Computed values

Compound & Space group & System & Functional & Remark & Result \\
\hline
Mo & Im-3m & Hf on Mo's site & r²SCAN + defect scattering theory & - & specific residual resistivity (dilute limit) 1.05 μΩ cm per at.% \\
the gas-phase protolysis TaCl5 + HI → TaCl4I + HCl & - & - & CCSD(T)//ωB97X-D3(BJ) & the same calculation in ωB97M-V missed its lab check on transition metals' reaction enthalpies & enthalpy change of the reaction at 298 K 8.1 kJ mol⁻¹ \\
(2×1) Si(100) with one fluorine atom chemisorbed on each atom of the surface dimers & - & etch step (*Si)2(*SiF)SiF + HF(g) → (*Si)2SiF2 + *SiHF (HF breaking the Si-Si dimer bond; biaxially strained by -2%), periodic slab with a lateral area of 1.14 nm² & transition-state theory on HSE06-D3(BJ)//r²SCAN+rVV10 & r2SCAN+rVV10 missed its lab check on barriers & log10 reaction rate (s⁻¹ per free site, from gas, 1 Torr, 25 °C) -18.8; log10 reaction rate (s⁻¹ per free site, from gas, 1 Torr, 250 °C) -9.5; log10 reaction rate (s⁻¹ per free site, from gas, 1 Torr, 600 °C) -4.5; log base 10 of the per-second reaction rate constant of the adsorbed species at 25 °C -13.7; log base 10 of the per-second reaction rate constant of the adsorbed species at 250 °C -2.5; log base 10 of the per-second reaction rate constant of the adsorbed species at 600 °C 3.4 \\
splitting of a free CH$_{2}$FO molecule into neutral HCOF and H fragments & - & parent molecule: fluoromethoxy radical & B2GP-PLYP-D3(BJ)//ωB97X-D3(BJ) & not checked against measurements & energy required to break the bond at T = 0 K 0.33 eV \\
bare monoclinic HfO$_{2}$(001) substrate & - & ordered monolayer of the thiol C8H18S (R-SH → RS* + H*, R = octyl, H* on a surface anion), 3.79 × 10¹⁴ molecules/cm², 1 per cell & rev-vdW-DF2 & this kind of calculation missed its lab check; such tilts were far too large & polar angle of the tail axis measured from the substrate normal 49 deg \\
cubic rocksalt (B1) GaN with 25% scandium substitution on the cation sublattice & - & σ = 0, single SQS configuration, Ga$_{36}$Sc$_{12}$N$_{48}$ & HSE06 on r²SCAN+rVV10 geometries & the same calculation in r2SCAN+rVV10 missed its lab check & E − E$_{wz}$ 502.0 meV per formula unit \\
4H-SiC(0001), with one H on each top Si atom & - & Ru atom (in H3O4Ru; bonded to 4 O, and to 2 Si and C of the surface) of reacted RuO4 (split into ORu (on C and Si) and 3 × OH (with H from the slab, on Si)), coverage 1.02 per nm² & HSE06 ΔSCF on r²SCAN+rVV10 geometries & not checked against measurements; other products may be lower; less sure for a transition metal in a compound & shift in Ru 3d5/2 core ionisation energy relative to ruthenium attached to 4 O in RuO$_{4}$ gas -10.31 eV \\
bare Ru(0001) & - & reaction RuO4 → RuO3* + O* at a full inhibitor layer of acetylacetone (enol) (bound by Hacac → C5H7O2* + ½ H2; 2.5 per nm²), 1.57 nm² cell, gas at 10 Pa & transition-state theory on rev-vdW-DF2//r²SCAN+rVV10 & not checked against measurements; the inhibitors move aside, over an unknown barrier; with estimated vibrations & log k$_{b}$ (base 10, backward reaction, s⁻¹) at 250 °C 2.4; log10 of the fraction of impinging molecules that react at 250 °C 0.0 \\
low-cristobalite SiO$_{2}$(101) (single-silanol coverage: 4.9 nm⁻²) & - & band of the bend of OH bonded to Si (the 3rd highest in wavenumber of 3 such; one mode per cell) at the reacting site after the step O-SiH2I* + H2O → O-SiH2(OH)* + HI (earlier: SiH2I2 binds at O-H and loses I as HI), lateral cell size 1.6 nm² & r²SCAN+rVV10 & not checked against measurements; the product may have lower forms & infrared intensity per cell for polarization perpendicular to the surface 20 km/mol \\
tungsten disilicide (WSi$_{2}$) & - & (3 3 -2) surface, C11b structure, unreconstructed, vicinal to (110), third lowest-energy edge termination in PBEsol at midway chemical potentials, whose least coordinated atom is W with 5 neighbours, with 1 fewer Si atom per period than the crystal and its terraces would have & GGA-PBEsol & not checked against measurements & γ$_{surf}$ (chemical potentials midway between the pure elements' limits) 3.06 J/m^2 \\
IGZO (InGaZnO$_{4}$) & P2/m & O$_\text{i}$–Mg$_\text{Zn}$, Ga and Zn ordered in rows, charge +1, spin 1/2, about Cs symmetry, nucleus: O with 1 O at 1.33 Å, 1 Mg at 2.12 Å and 1 In at 2.23 Å, part of the defect and with the most spin, mean of 2 alike & DD-PBE0 on HSE06 geometries & the sign means little, as η is near 1 & e²qQ/h for ¹⁷O 14.2 MHz \\
interstitial hydrogen in a stack of amorphous HfO$_{2}$ sandwiched between Pt(111) electrodes & - & located in the electrode at a distance of 3.0 Å from interface #1, areal concentration 9.9×10¹³ cm⁻² & HSE & one site in one model; run without spin; not checked against measurements & defect formation energy, E$_{F}$ set by the metal electrode, μ from the total energy of the H$_{2}$ molecule 0.18 eV \\
α-alumina & - & Zr$_\text{Al}$, charge -1, spin 1, about C3 symmetry, nucleus: Al with 6 O at 1.84 to 1.97 Å, 4.76 Å from the atom with the most spin, mean of 3 alike & DD-PBE0 on HSE06 geometries & the isotropic part lacks core polarization & isotropic component of the aluminum-27 hyperfine interaction 2.46 MHz; ²⁷Al anisotropic hyperfine constant b (A∥ = a + 2b) 0.25 MHz \\
clean (111) surface of copper & - & RuO4 adsorbed on a full inhibitor layer of butylamine (bound by BuNH2 → C4H10N* + ½ H2; 6.1 per nm²), lateral cell area: 1.48 nm² & transition-state theory on rev-vdW-DF2//r²SCAN+rVV10 & not checked against measurements; it binds more strongly between the inhibitors; the adsorbed precursor is ionized, so this holds only at about one per cell; with estimated vibrations & Arrhenius E$_{a}$ for molecular desorption at 250 °C 0.62 eV; log10(k$_{des}$/s⁻¹) for molecular desorption at 150 °C 8.0; log10(k$_{des}$/s⁻¹) for molecular desorption at 250 °C 9.4; log10(k$_{des}$/s⁻¹) for molecular desorption at 350 °C 10.4 \\
benzene adsorbed on bare β-Mo2N(001) & - & non-dissociative adsorption, θ = 0.69 nm⁻² & rev-vdW-DF2 & the same calculation in r2SCAN+rVV10 missed its lab check; the surface is metastable, as it has a lower form & electronic adsorption energy ΔE$_{ads}$, exothermic negative -2.40 eV \\
the gas-phase dissociation MoCl(NCMe)2⁻ (rearranged) → Mo(NCMe)2 + Cl⁻ & - & NCMe: acetonitrile & ωB97M-V//ωB97X-D3(BJ) & not checked against measurements; spin-contaminated & energy of dissociation at 0 K 2.75 eV \\
Zn(C$_{2}$H$_{2}$N$_{3}$)(H$_{2}$O)$_{5}$⁺ (aq) & - & octahedral, singlet, ligand bound by 1 ring N; ligand, in any protonation state: 1,2,4-triazole & ωB97M-V/SMD//B3LYP-D4 with no outer waters & - & Zn–N(ring) Wiberg bond index 0.20; lowest Zn–OH2 Wiberg bond index 0.09; largest Zn–water Wiberg bond order 0.11 \\
β-Si3N4(0001) with 6.0 NH2 and 6.0 NH per nm² & - & band of the antisymmetric N-H stretch of hydrogen-bonded NH2 bonded to N (mixed with the N-H stretch of NH bonded to Mo and N; one mode per cell) at the reacting site after the step N-MoF5* + N2H4 → N-MoF4(NHNH2)* + HF (earlier: MoF6 binds at N-H and loses F as HF; one surface proton had also moved), 1.5 nm² cell & GGA-PBEsol & not checked against measurements; the product may have lower forms; rough, from few k-points & IR band intensity per simulation cell (sum over both field directions parallel to the surface) 120 km/mol \\
interstitial-type H defect near the interface of a monoclinic HfO$_{2}$(001) layer on non-crystalline SiO$_{2}$ & - & on the a-SiO$_{2}$ side, 3.2 Å from interface 2, bonds: 1 O at charge +1, 1 Si at charge -1 & r²SCAN & one site in one model; a metastable level in HSE06; its depth differs with its charge; the same calculation in HSE06 missed its lab check & Fermi level above the monoclinic HfO$_{2}$ VBM at which charge states 0 and -1 have equal formation energy 2.56 eV \\
the gas-phase dissociative ionization e⁻ + AlMe2(OiPr) → AlMe2⁺ + OiPr + 2 e⁻ & - & - & B2GP-PLYP-D3(BJ)//ωB97X-D3(BJ) & not checked against measurements & thermochemical threshold at 0 K 11.21 eV \\
the reactant complex of the gas-phase protolysis NbBr5 + N2H4 → Nb(NH2NH)Br4 + HBr & - & singlet & ωB97X-D3(BJ) & - & r(H–Br) for the bond made in the reaction 2.67 Å; H-Br Mayer bond order (bond formed by the reaction) 0.03 \\
SiO2 on Si(001) under 1.5% biaxial tension & - & mean line of the regular Si atoms inside the amorphous SiO2 in a stack & r²SCAN ΔSCF on HSE06 geometries & one small model of the interface; includes this model's interface dipole & Si 2p CEBE (zero at E$_{V}$ of Si, scale calibrated to one measured line) 103.74 eV \\
Zr-Al compound ZrAl & Cmcm & Zr on Al's site paired with interstitial Al, lowest-energy structure identified & RPBE + dilute-defect thermodynamics with r²SCAN vibrations & not checked against measurements & log10 of the equilibrium defect concentration per lattice site at 400 °C in the stoichiometric crystal -23.4; log10 of the equilibrium defect concentration per lattice site at 400 °C with 0.2 at.% excess Al -26.4; log10 of the equilibrium defect concentration per lattice site at 400 °C with 0.2 at.% excess Zr -20.3 \\
InAs & F-43m & N on As's site at the antiphase boundary on (110), after sliding sideways from the ideal structure, charge 0 & r²SCAN & not checked against measurements; the reference site may not be converged & E$_{seg}$ at the site nearest the fault plane, negative for binding 0.253 eV; E$_{seg}$ at the most stable site near the fault, negative for binding -0.173 eV \\